DFT results

ZrCp(NMe2)3 adsorbed on bare AlN(10-10), coverage 0.59 per nm², intact / RPBE-D3//r²SCAN+rVV10 (remark: not checked against measurements; partly dissociated, with a bond stretched by over 18%; at best metastable, as a reacted form is lower in r2SCAN+rVV10) / Ead (negative values indicate attraction to the surface): -4.07 eV
AlMe2(OiPr) adsorbed on a free monolayer of h-BN, coverage 0.74 per nm², intact / rev-vdW-DF2//r²SCAN+rVV10 (remark: not checked against measurements; counts from the monomer, though the vapour can be largely dimers) / Ead (negative values indicate attraction to the surface): -0.57 eV
InCl3 on the clean wurtzite ZnO(10-10) surface, coverage 0.75 per nm², intact / ωB97M-V//r²SCAN+rVV10 (remark: not checked against measurements; counts from the monomer, though the vapour can be largely dimers) / Ead (negative values indicate attraction to the surface): -3.60 eV
CpH adsorbed on hydroxylated α-Al2O3(0001), with 15.3 bridging OH per nm², coverage 0.73 per nm², intact / r²SCAN+rVV10 (remark: not checked against measurements) / Ead (negative values indicate attraction to the surface): -0.54 eV